According to DFT-r2SCAN, VW4Mo [P-3m1] has a volume-normalized absorption cross section of a small nanosphere in water (400–700 nm) of 11 μm²/μm³ and a volume-normalized absorption cross section of a small nanosphere in water (700–1350 nm) of 4.2 μm²/μm³.
According to DFT-r2SCAN, Ni5RhZn6 [Cmmm] has a main component Vzz of the EFG tensor at Rh of -1.66 ×10²¹ V/m² and an electric field gradient asymmetry η at the rhodium nucleus of 0.78.